Calculated properties

When a hydrogen-for-carbon substitution in 3C-SiC in F-43m, no. 216 (defects of charge +3 at 1×10²⁰ cm⁻³, 300 K, single-mode relaxation time approximation, no scattering by free electrons or holes) is calculated with r2SCAN + T-matrix and Boltzmann transport (remark: this method missed its lab check on dopants that give free carriers; the defect's scattering is probably a little low; rough, as an atom is too loosely held to be harmonic), the frequency up to which the spectral thermal conductivity integrates to 50% of κ_lat is 1.9 THz and the phonon MFP Λ at κ_cum/κ_L = 50% is 2200 nm.